First-principles data

- RbZnP [P63/mmc], (11-20)-oriented surface, 4.1-Å-thick slab: hybrid DFT (HSE06) VBM depth below vacuum 3.12 eV